[r²SCAN molecular dynamics] α-cristobalite SiO2(101) with a single-silanol density of 4.9 nm⁻², plus 0.6 HCl/nm², recoil ejection of SiCl from the surface, T = 0 K, supercell area 1.63 nm², outward normal recoil of the whole SiCl species, with its Si atom 3.51 Å deeper than the topmost atom and 3 Si–O bonds to the surface (remark: not checked against measurements): estimated outward kinetic energy of the ejected SiCl after a recoil of 43.84 eV = 20.36 eV, estimated outward kinetic energy of the ejected SiCl after a recoil of 54.58 eV = 34.22 eV